Computed values

RuCuAl4 (I422), +1% uniaxial strain along [110] by PBE → average DOS within approximately ±0.2 eV of the Fermi level 0.512 states/eV per atom, strain energy 0.689 meV atom⁻¹, uniaxial stress (+ tensile, − compressive) 1.490 GPa
hexagonal Ni2In (P63/mmc) by r2SCAN (remark: doubtful: the average over energy may be far from the value at the Fermi level itself, and can even change the other way) → average DOS within approximately ±0.2 eV of the Fermi level 0.652 states/eV per atom
Hf2WC3 (hafnium tungsten carbide) (I4/mmm) by r2SCAN → average DOS within approximately ±0.2 eV of the Fermi level 0.336 states/eV per atom
WSnSe4 (tungsten tin selenide), sheet by r2SCAN → average DOS within approximately ±0.2 eV of the Fermi level 0.385 states/eV per atom
ZrVH3 (zirconium vanadium hydride) (Cmcm) by PBEsol → average DOS within approximately ±0.2 eV of the Fermi level 0.528 states/eV per atom, spin polarization P close to the Fermi level 21.76 %, max. atomic spin moment m_s 0.670 μ_B
AlBrLiP (R3m) by LDA → average DOS within approximately ±0.2 eV of the Fermi level 0.313 states/eV per atom, mean Fermi velocity ⟨v_F⟩ 2.486 10⁵ m/s
CdN2Si (P-6m2), on the lattice of HgSiN2 by LDA → average DOS within approximately ±0.2 eV of the Fermi level 0.386 states/eV per atom, mean Fermi velocity ⟨v_F⟩ 4.067 10⁵ m/s
Al2Ge2Te5 (P-3m1), +2.4% biaxial strain in the (0001) plane, other dimensions held by LDA (remark: doubtful) → average DOS within approximately ±0.2 eV of the Fermi level 0.130 states/eV per atom
LiAuCu (Imma) by LDA → average DOS within approximately ±0.2 eV of the Fermi level 0.300 states/eV per atom
CrVO4 (chromium vanadium oxide) (Cmmm), started as Cmmm by PBE → average DOS within approximately ±0.2 eV of the Fermi level 0.359 states/eV per atom, spin polarization P close to the Fermi level 98.38 %, max. atomic spin moment m_s 1.940 μ_B; vs expt.: CrVO4 (Cmcm): ordered moment = 2.1 μB (for Cr, 4.2 K)
GeSiTaTi (Pmmm), +2% uniaxial strain along [100], other dimensions held by PBE → average DOS within approximately ±0.2 eV of the Fermi level 0.504 states/eV per atom, strain energy 4.559 meV atom⁻¹, uniaxial stress (+ tensile, − compressive) 4.841 GPa
Fe2Co2Mn intermetallic (I4mm) by LDA → average DOS within approximately ±0.2 eV of the Fermi level 1.522 states/eV per atom